[r²SCAN] Ga2InPAs2 (Imm2): E_f = -0.4 eV per atom
[PET-OMat-S (machine-learned potential)] ZrHfCN (Pmm2): E_f = -1.3 eV per atom
[MS1] TiNi3Al2 (P4/mmm) (remark: doubtful: it includes the strain energy of another functional's geometry): E_f = -0.6 eV per atom
[GGA-PBEsol] PbO2 (I4/m): E_f = -0.8 eV per atom [measured: PbO2 (tetragonal, P42/mnm): formation enthalpy -277.4 kJ/mol (298 K)]
[vdW-DF-C09] Cr2MnMo3V6 (Cmmm) (remark: doubtful: it includes the strain energy of another functional's geometry): E_f = -0.1 eV per atom
[GGA-PBEsol] Pt6SrB2 (P6/mmm): E_f = -0.5 eV per atom
[rev-vdW-DF2] SnGaTi4 (C2/m): E_f = -0.3 eV per atom
[PET-OMat-S (machine-learned potential)] La3GaC (Pm-3m): E_f = -0.3 eV per atom
[r²SCAN] YGaO3 (R3c): E_f = -3.0 eV per atom
[r²SCAN] Ga2CdSe2 (R-3m): E_f = -0.4 eV per atom
[LDA] LaSrGe4 (I-4m2): E_f = -0.6 eV per atom
[r2SCAN+rVV10] Ba2GeO4 (Pnma): E_f = -2.8 eV per atom
[PET-OMat-S (machine-learned potential)] Ba2NiAgAs2 (P-6m2): E_f = -0.7 eV per atom
[r²SCAN] Cd2PbSSe2 (P-3m1): E_f = -0.7 eV per atom
[r²SCAN] Ti4Ir (I4/m): E_f = -0.5 eV per atom
[rSCAN] SnCu2GeO6 (Pmm2) (remark: not the ground state; doubtful: it includes the strain energy of another functional's geometry): E_f = -1.3 eV per atom